Crystal & Symmetry & Case & Functional & Remark & Result \\
\hline
HoSe & I4/mmm & +2% uniaxial deformation along [100] & r2SCAN & - & DOS near E_F (about ±0.4 eV) 0.932 states/eV per atom; largest atomic spin magnetic moment 3.428 μ_B; energy relative to the unstrained structure -59.40 meV/atom; axial stress under uniaxial loading (tensile positive) 1.007 GPa \\
Sn4Ta4TeSe3 & I4mm & biaxially strained by +2% in the (001) plane, cell otherwise fixed & rev-vdW-DF2 & - & DOS near E_F (about ±0.4 eV) 0.403 states/eV per atom \\
MoPt3NiSi7 & Pmm2 & - & r2SCAN & - & DOS near E_F (about ±0.4 eV) 0.478 states/eV per atom \\
Ir2Pd2CoNi3Si4 & Fmm2 & +1.5% shear strain between [010] and [100] & r²SCAN+SOC & - & DOS near E_F (about ±0.4 eV) 0.491 states/eV per atom \\
HfRhPb & Pnma & +1.5% uniaxial deformation along [100] & PBEsol & - & DOS near E_F (about ±0.4 eV) 0.554 states/eV per atom; energy relative to the unstrained structure 0.778 meV/atom; axial stress under uniaxial loading (tensile positive) 1.042 GPa \\
LaRu4Sb12 & Im-3 & - & r²SCAN+rVV10 & - & DOS near E_F (about ±0.4 eV) 0.496 states/eV per atom \\
V2TaNbO8 & Cmm2 & ferromagnetic & PBEsol & - & DOS near E_F (about ±0.4 eV) 0.364 states/eV per atom; spin polarization near the Fermi level 85.38 %; largest atomic spin magnetic moment 1.671 μ_B \\
Ti2NiF9 & P-3m1 & - & PBEsol & doubtful & DOS near E_F (about ±0.4 eV) 0.697 states/eV per atom; spin polarization near the Fermi level 1.30 % \\
Ca3FeNb2O9 & P-3m1 & at 3 GPa & PBEsol & doubtful: the run may have ended in a false, metastable or unconverged electronic or spin state & DOS near E_F (about ±0.4 eV) 0.165 states/eV per atom; spin polarization near the Fermi level -75.55 %; largest atomic spin magnetic moment 3.552 μ_B \\
Ti2Mn2Ir2GaSi & C222 & parallel spins & HSE06 & - & DOS near E_F (about ±0.4 eV) 0.228 states/eV per atom; spin polarization near the Fermi level -95.60 %; largest atomic spin magnetic moment 0.768 μ_B \\
Ta16Cu2Au2AlGa3 & I422 & at 1.5 GPa & r2SCAN & - & DOS near E_F (about ±0.4 eV) 0.605 states/eV per atom \\
Ba6Re2N6O & R-3 & - & HSE06 & - & DOS near E_F (about ±0.4 eV) 0.375 states/eV per atom; largest atomic spin magnetic moment 0.096 μ_B \\
Ag3InGa2Se6 & C2/m & +3% uniaxial deformation along [100] & PBEsol & - & DOS near E_F (about ±0.4 eV) 0.331 states/eV per atom; energy relative to the unstrained structure 3.345 meV/atom; axial stress under uniaxial loading (tensile positive) 1.741 GPa \\
Nb2AlGa & P2/c & - & PBEsol & - & DOS near E_F (about ±0.4 eV) 0.356 states/eV per atom \\
Co2Ni2SnGe & Pmc21 & - & PBEsol & - & DOS near E_F (about ±0.4 eV) 0.976 states/eV per atom; spin polarization near the Fermi level -21.81 %; largest atomic spin magnetic moment 0.357 μ_B \\
CrIr2 & I4/mmm & - & rSCAN & - & DOS near E_F (about ±0.4 eV) 0.925 states/eV per atom \\
Cu5AuAg2In6Sn2 & Fmm2 & - & r²SCAN-L & doubtful & DOS near E_F (about ±0.4 eV) 0.309 states/eV per atom \\
Cd6STe5 & C2/m & - & PBEsol & - & DOS near E_F (about ±0.4 eV) 0.370 states/eV per atom \\
TaMnSe5 & P21/m & AFM, alternating (010) planes & PBEsol+SOC & - & DOS near E_F (about ±0.4 eV) 0.346 states/eV per atom; largest atomic spin magnetic moment 3.341 μ_B; highest atom-resolved orbital moment m_L in absolute value 0.027 μ_B \\
Ti5NbRu6 & Immm & - & vdW-DF3-opt2 & - & DOS near E_F (about ±0.4 eV) 0.517 states/eV per atom \\
Ca4La4Sb3As & Amm2 & at the lattice parameters of Ba4La4Sb3As & r2SCAN & - & DOS near E_F (about ±0.4 eV) 0.773 states/eV per atom \\
Ga2AlN2P & P63mc & - & r²SCAN+rVV10 & - & DOS near E_F (about ±0.4 eV) 0.052 states/eV per atom \\
Zr2FeNi9 & P4/mmm & - & SOGGA & - & DOS near E_F (about ±0.4 eV) 0.543 states/eV per atom; spin polarization near the Fermi level -24.59 %; largest atomic spin magnetic moment 3.044 μ_B \\
Sn3SSe3Te2 & P3m1 & P3m1 order with 12% unlike pairs & PBEsol+D3(BJ) & - & DOS near E_F (about ±0.4 eV) 0.272 states/eV per atom \\
Sc6P4SeS & C2 & on the lattice of Sc6As4SeS & vdW-DF3-opt1 & - & DOS near E_F (about ±0.4 eV) 0.348 states/eV per atom \\
Ti6O & P-31c & +1% biaxial strain parallel to (0001) & r2SCAN & - & DOS near E_F (about ±0.4 eV) 0.760 states/eV per atom; energy relative to the unstrained structure 2.609 meV/atom; average of the two in-plane principal stresses (tension taken as positive) 2.868 GPa \\
Mn3Al5 & Cmmm & - & PBEsol & - & DOS near E_F (about ±0.4 eV) 0.549 states/eV per atom; largest atomic spin magnetic moment 2.297 μ_B \\
HfTiTe4 & P-1 & - & OFR2 & - & DOS near E_F (about ±0.4 eV) 0.414 states/eV per atom \\
La3Pd4Si4 & Immm & - & HSE06 & - & DOS near E_F (about ±0.4 eV) 0.512 states/eV per atom \\
Pd2CoNiSb8 & P-1 & -0.75% biaxial strain parallel to (001) & BEEF-vdW & - & DOS near E_F (about ±0.4 eV) 0.460 states/eV per atom \\
CrTe2 & C2/m & parallel spins & mBEEF & - & DOS near E_F (about ±0.4 eV) 0.474 states/eV per atom; spin polarization near the Fermi level 28.96 %; largest atomic spin magnetic moment 3.131 μ_B \\
NbW & P4/mmm & - & vdW-DF3-opt2 & - & DOS near E_F (about ±0.4 eV) 0.685 states/eV per atom; relative energy vs. Fd-3m ordering 17.42 meV/atom \\